Calculated properties

| crystal | case | functional | result |
|---|---|---|---|
| gaseous GaI3 | name: gallium triiodide | ωB97X-D3(BJ) | Ga-I distance (center to ligand) 2.440 Å; I-Ga-I angle 120 degrees |
| gaseous GaI2 | - | PBE0-D3(BJ) | Ga-I distance (centre to ligand) 2.529 Å; intrinsic atomic orbital charge on the central Ga 0.22 e; Bader charge on the central Ga 0.76 e |